DFT results

A Ga atom (bonded to 4 O; 2.79 Å from the defect) at interstitial H (charge +1; as a hydroxyl; nearest metals In at 2.6 Å, In at 2.6 Å, In at 2.7 Å, Ga at 2.8 Å and In at 3.0 Å) in amorphous In-Ga-Zn oxide (In:Ga:Zn = 4:2:3) was studied in LAK on r2SCAN geometries (remark: such values missed their lab check; a learned potential made the glass), where its quadrupole coupling C_Q of ⁷¹Ga equals -4.9 MHz.
The reaction O-Hf(C5H5)(NMe2)2* + O3 → O-Hf(C5H5)(NMe2)(NMeCH2-OOOH)* (oxidant's insertion; following O-H* + HfCp(NMe2)3 → O-Hf(C5H5)(NMe2)2* + HNMe2; the grafted Hf is bonded to two O of the surface) on hydroxylated m-HfO2(-111) (2.3 terminal OH nm⁻², 2.3 bridging OH nm⁻²) (1.31 nm² supercell) was studied in r2SCAN+rVV10, where its Bader charge of the reacting C atom at the transition state equals 0.21 e and its Bader charge of the reacting H atom at the transition state equals 0.32 e.